First-principles data

interstitial hydrogen near the SiO2/Si(110) heterointerface, depth 0.0 Å in Si (interface 2), bonded to 1 O in charge state +1 and to 1 Si in charge state -1 / TASK (remark: one site in one model; a metastable level in HSE06; its depth differs with its charge; the same calculation in HSE06 missed its lab check) / (+1/0) charge transition level above the Si VBM 0.56 eV